Calculated properties

Task: estimate the r2SCAN meta-GGA result for TiIr(0 1 0) (space group Cmcm) (film thickness 12.2 Å).
Answer: surface energy γ 2.6 J/m^2

Q: What does MACE-MPA-0 (machine-learned potential) give for Co2Cu5 (space group R-3m)?
A: The enthalpy of formation is 0.0 eV/atom.

Q: What does HISS give for Sc2Co2Si (space group P-1)?
A: The density of states within about 0.4 eV of the Fermi energy is 0.519 states/eV per atom.

Task: estimate the BLYP result for TaAlF5 (space group C2/m) (remark: doubtful: the cells may differ in a second way, such as a distortion that only some of them made, so their differences needn't come from the stated change).
Answer: density of states within about 0.4 eV of the Fermi energy 0.921 states/eV per atom

Q: What does DFT (PBEsol) give for the (100) surface of Fe2PtNi (space group I4/mmm) (3.6 Å film)?
A: The density of states within about 0.2 eV of the Fermi energy is 0.994 states/eV per atom, the spin polarization near E_F is -62.36 % and the largest local magnetic moment (spin contribution) is 2.973 μB.

Q: What does PET-OMat-S (machine-learned potential) give for a neutral indium-site vacancy (V_In) (site 1 of 4) in In4Ga3AlP8 (space group Pm) (32 atoms per supercell, pure elements as reference)?
A: The formation enthalpy is 3.7 eV.

Task: estimate the r2SCAN meta-GGA result for platinum incorporated on the nickel sublattice (Pt_Ni) in CdNiC2O6 (space group R-3) (1 out of 7).
Answer: lattice constant a 4.754 Å, c-axis lattice parameter 15.72 Å, average distance from the impurity site to the 6 nearest atoms 2.247 Å and atomic volume change ΔΩ/Ω_0 1.660 %

Task: estimate the optB88-vdW result for CoNiAl (space group I41md) (remark: doubtful: it includes the strain energy of another functional's geometry).
Answer: enthalpy of formation -0.3 eV/atom